Simulation summary

When GaCl3 adsorbed on a full inhibitor layer of (dimethylamino)trimethylsilane (bound by SiMe3(NMe2) + H* → SiC3H9* + C2H7N; 2.8 per nm²) on amorphous SiO₂ film surface with an areal OH density of 4.1/nm² (surface cell area 1.45 nm², p = 10 Pa) is calculated with transition-state theory on optB88-vdW//r2SCAN+rVV10 (remark: not checked against measurements; one patch of a glass that a learned potential made; the slab has a lower form; with estimated vibrations), the log10 of the equilibrium fractional coverage by the intact molecule, ignoring reactions (250 °C) is -6.6.

When RuO4 adsorbed on a full inhibitor layer of acetic acid (bound by AcOH → C2H3O2* + ½ H2; 5.6 per nm²), less one molecule per cell, on bare TiN(100) slab (1.78 nm² supercell) is calculated with transition-state theory on r2SCAN+rVV10 (remark: not checked against measurements; its electronic state is in doubt; with estimated vibrations), the Arrhenius activation energy of molecular desorption (250 °C) is 5.21 eV, the log10 of the prefactor of molecular desorption in s⁻¹ (250 °C) is 17.8, the log10 of the rate constant of molecular desorption in s⁻¹ (150 °C) is -44.3, the log10 of the rate constant of molecular desorption in s⁻¹ (250 °C) is -32.4 and the log10 of the rate constant of molecular desorption in s⁻¹ (350 °C) is -24.3.

We ran transition-state theory on r2SCAN+rVV10 (no better than guessing on published processes) on the initial uptake of tetrakis(tert-butoxo)hafnium with no inhibitor on TiN(111), with a full layer of O in the places of the next N, and H on one O in three versus amorphous HfO2 with 6.7 OH per nm² (precursor at 10 Pa) (remark: this method missed its lab check on sticking probabilities; first steps on ideal surfaces, not a film's selectivity; one patch of a glass that a learned potential made; this approach missed its lab check on selectivity) and found that its log10 of the uptake rate on oxidised TiN over that on HfO2 (150 °C) is 0.0, its log10 of the uptake rate on oxidised TiN over that on HfO2 (250 °C) is 0.0 and its log10 of the uptake rate on oxidised TiN over that on HfO2 (350 °C) is -0.3.

We ran optB88-vdW//r2SCAN+rVV10 on the reaction C10H23Si* + H2 → C10H24Si + H* at a full inhibitor layer of (dimethylamino)dimethyl(octyl)silane (bound by SiMe2(nOct)(NMe2) + H* → SiC10H23* + C2H7N; 2.7 per nm²) on amorphous Al₂O₃ film surface with an areal OH density of 7.2/nm² (1.11 nm² supercell) (remark: r2SCAN+rVV10 missed its lab check on layers' densities and losses; one patch of a glass that a learned potential made; the slab has a lower form) and found that its reaction energy (from the separated reactants to the adsorbed products) is 0.97 eV, its reaction energy (from the separated reactants to the separated products) is 2.52 eV and its desorption energy of the gaseous product is 1.54 eV.

When H2 adsorbed on hydroxylated monoclinic ZrO2(-111), with 4.5 bridging OH per nm², carrying the product of O-H* + MoCp2H2 → O-MoH2(C5H5)* + CpH (1.33 nm² supercell) is calculated with HSE06-D3(BJ)//r2SCAN+rVV10 (remark: not checked against measurements), the molecular adsorption energy (negative if bound) is -0.17 eV.

We ran transition-state theory on optB88-vdW//r2SCAN+rVV10 on the reaction Ru(chd)(CO)3 → Ru(CO)3* + chd* (Ru(chd)(CO)3 = tricarbonyl(1,3-cyclohexadiene)ruthenium) at a full inhibitor layer of acetylacetone (enol) (bound by Hacac → C5H7O2* + ½ H2; 2.7 per nm²), less one molecule per cell, on bare Cu(111) (1.48 nm² cell, gas at 10 Pa) (remark: not checked against measurements; a by-product's leaving isn't counted; a higher saddle may lie on the way; the inhibitors move aside, over an unknown barrier; the product can fall back, so it assumes a further step that takes 1 s; with estimated vibrations) and found that its log10 of the net rate per site in s⁻¹, ignoring competing reactions (150 °C) is -1.5, its log10 of the net rate per site in s⁻¹, ignoring competing reactions (250 °C) is -3.5 and its log10 of the net rate per site in s⁻¹, ignoring competing reactions (350 °C) is -5.0.

We ran transition-state theory on optB88-vdW//r2SCAN+rVV10 on the reaction Si-H* + Ru(PhEt)(Et-chd) → Si-Ru(PhEt)(Et-chd·H)* (Ru(PhEt)(Et-chd) = (1-ethyl-1,4-cyclohexadiene)(ethylbenzene)ruthenium) on 4H-SiC(0001), with one H on each top Si atom (0.98 nm² cell, gas at 10 Pa) (remark: r2SCAN+rVV10 missed its lab check on sticking probabilities; a lower path may exist; crowded by its periodic images; its electronic state is in doubt; on the hexagonally stacked one of this polytype's two terraces; the path was followed in a higher electronic state; the product can fall back, so it assumes a further step that takes 1 s; the saddle may be that of another motion; with estimated vibrations) and found that its log10 of the net rate per site in s⁻¹, ignoring competing reactions (150 °C) is -25.5, its log10 of the net rate per site in s⁻¹, ignoring competing reactions (250 °C) is -20.7, its log10 of the net rate per site in s⁻¹, ignoring competing reactions (350 °C) is -17.4 and its log10 of the net rate per site in s⁻¹, ignoring competing reactions (450 °C) is -15.5.

We ran transition-state theory on HSE06-D3(BJ)//r2SCAN+rVV10 on the reaction Ru(chd)(C6H5)* + H2 → RuH(C6H5)(chd·H)* on Cu2O(100) with 5.6 bridging OH per nm² (a model of copper's native oxide), carrying the product of Ru(C6H6)(chd) → C12H13Ru* + H* (by C-H scission, and then H2O leaves to the gas, taking the surface's OH with it) (1.43 nm² cell, gas at 10 Pa) (remark: not checked against measurements; a barrierless path may exist; a lower path may exist; the precursor's own reaction is doubtful; with estimated vibrations) and found that its log10 of the rate constant of the reaction from the adsorbed state in s⁻¹ (250 °C) is -5.1.

We ran transition-state theory on rev-vdW-DF2//r2SCAN+rVV10 on the reaction MoOCl4 → MoOCl3* + Cl* on amorphous HfO₂ film surface with an areal OH density of 6.7/nm² (surface cell area 1.19 nm², p = 10 Pa) (remark: this method missed its lab check on sticking probabilities; a lower path may exist; a proton moves first, over the path's highest saddle; includes a rearrangement of the surface; one patch of a glass that a learned potential made; other bonds change too) and found that its Arrhenius activation energy of the reaction from the adsorbed state (250 °C) is 0.35 eV and its log10 of the rate constant of the reaction from the adsorbed state in s⁻¹ (250 °C) is 8.7.

When MoOCl4 adsorbed on Si(100)-(2×1), with one H on each dimer atom (1.18 nm² cell) is calculated with r2SCAN+rVV10 (remark: an electron probably moves on adsorption), the harmonic entropy of adsorption (250 °C, 1 bar) is -166 J/(mol K).

When the reaction Ru(tmm)(CO)3 → Ru(tmm)(CO)2* + CO (Ru(tmm)(CO)3 = tricarbonyl(trimethylenemethane)ruthenium) at a full inhibitor layer of acetylacetone (enol) (bound by Hacac + OH* → C5H7O2* + H2O; 2.5 per nm²) on disordered RuO2 layer on Ru(0001), with 3.8 OH per nm² (a model of ruthenium's native oxide) (1.57 nm² cell, gas at 10 Pa) is calculated with transition-state theory on optB88-vdW//r2SCAN+rVV10 (remark: not checked against measurements; from a constrained structure, not a true saddle; its electronic state is in doubt; one patch of a glass that a learned potential made; the constraint may raise the top; the true top may be higher; with estimated vibrations), the log10 of the net rate per site in s⁻¹, ignoring competing reactions (150 °C) is -7.7, the log10 of the net rate per site in s⁻¹, ignoring competing reactions (250 °C) is -6.3 and the log10 of the net rate per site in s⁻¹, ignoring competing reactions (350 °C) is -5.4.

We ran transition-state theory on r2SCAN+rVV10 on the reaction Ru(PhEt)* + H2 → RuH(PhEt)* + H* (with that H on an atom that held the fragment) on amorphous WO3 with 4.1 OH per nm² (a model of tungsten's native oxide), carrying the product of Ru(PhEt)(Et-chd) → Ru(PhEt)* + Et-chd (surface cell area 1.46 nm², p = 10 Pa) (remark: not checked against measurements; a lower path may exist; one patch of a glass that a learned potential made; the precursor's own reaction is doubtful) and found that its Arrhenius activation energy of the reaction from the adsorbed state (250 °C) is 0.57 eV, its log10 of the prefactor of the reaction from the adsorbed state in s⁻¹ (250 °C) is 12.2, its log10 of the rate constant of the reaction from the adsorbed state in s⁻¹ (250 °C) is 6.7, its log10 of the reverse rate constant in s⁻¹ (250 °C) is 8.8 and its log10 of the forward rate per site in s⁻¹, ignoring the reverse reaction (250 °C) is -1.1.